Calculated properties

With DFT (r2SCAN), we obtain for Sr2GdRuO6 (C2/m) an energy separation to the next valence band of the same spin of 0.09 eV.
With r2SCAN+U+rVV10, we obtain for Cl9Rb3W2 (#194) an energy separation to the next valence band of the same spin of 0.00 eV.
Calculations on 3R-tantalum disulfide with r2SCAN+rVV10 yield an energy separation to the next valence band of the same spin of 0.16 eV.
Calculations on Br6H2Pu (#15) with r2SCAN+rVV10 yield an energy separation to the next valence band of the same spin of 0.00 eV.
Calculations on Cl4FK2V (#123) with r2SCAN+U+rVV10 yield an energy separation to the next valence band of the same spin of 0.00 eV.
With DFT (r2SCAN), we obtain for Ac2NpO6 (#58) an energy separation to the next valence band of the same spin of 0.00 eV and an absolute energy difference between the majority- and minority-spin VBMs of 0.66 eV.
Calculations on Cl5RbTl2V (#71) with r2SCAN+U+rVV10 yield an energy separation to the next valence band of the same spin of 0.00 eV.
With DFT (r2SCAN), we obtain for As2KNiV (#119) an energy separation to the next valence band of the same spin of 0.00 eV.
With r2SCAN+U+rVV10, we obtain for Na2MnSnI6 (R3) an energy separation to the next valence band of the same spin of 0.10 eV.
Calculations on Br8NaSn2V (#10) with r2SCAN+U+rVV10 yield an energy separation to the next valence band of the same spin of 0.17 eV.
With DFT (r2SCAN), we obtain for F6PdSn (#148) an energy separation to the next valence band of the same spin of 0.00 eV.
Calculations on CuF6PbRb2 (#87) with DFT (r2SCAN) yield an energy separation to the next valence band of the same spin of 0.58 eV.
Calculations on BBa4Mn3O10 (#38) with r2SCAN+U yield an energy separation to the next valence band of the same spin of 0.06 eV.
With r2SCAN+U+rVV10, we obtain for K2LiMnBr5 (Cmc21) an energy separation to the next valence band of the same spin of 0.00 eV.
Calculations on Ba4Mn3O12Th (#166) with r2SCAN+U yield an energy separation to the next valence band of the same spin of 0.05 eV.
With DFT (r2SCAN), we obtain for YTcO4Br (C2/m) an energy separation to the next valence band of the same spin of 0.00 eV.
With r2SCAN+U+rVV10, we obtain for Br6Cs2MoRb (#225) an energy separation to the next valence band of the same spin of 0.05 eV.
With r2SCAN+U, we obtain for F5MgMn (#14) an energy separation to the next valence band of the same spin of 0.00 eV.
Calculations on PaRb2Se6U (#225) with r2SCAN+rVV10 yield an energy separation to the next valence band of the same spin of 0.00 eV.
Calculations on Ce2Cl6Cs (#162) with r2SCAN+U yield an energy separation to the next valence band of the same spin of 0.97 eV.
Calculations on CaLa2MoO6 (#14) with r2SCAN+U yield an energy separation to the next valence band of the same spin of 0.00 eV.
Calculations on Mn3GeBr8 (R-3m) with r2SCAN+U+rVV10 yield an energy separation to the next valence band of the same spin of 0.07 eV.
Calculations on K2PbPuTe4 (#10) with r2SCAN+rVV10 yield an energy separation to the next valence band of the same spin of 0.00 eV.
With DFT (r2SCAN), we obtain for Li2MnSnS4 (Pna21) an energy separation to the next valence band of the same spin of 0.00 eV.